Within r2SCAN, CdGe2O5 (Pbam) is found to have a formation energy from the elements of -1.70 eV per atom.
cubic KTcO3 (Pm-3m) was studied in r2SCAN+rVV10, where its volume equals 11.6 A^3/atom.